Simulation summary

* TaZrN (P4/nmm): r²SCAN intraband plasma frequency 5.34 eV, root mean square (RMS) electron velocity on the Fermi surface 6.13 ×10⁵ m/s, λ × ρ$_{0}$ 11.7 ×10⁻¹⁶ Ω m², smallest principal plasma frequency 4.57 eV, ħω_p (max) 5.69 eV, figure of merit ρλ along the optimal transport axis 10.5 ×10⁻¹⁶ Ω m²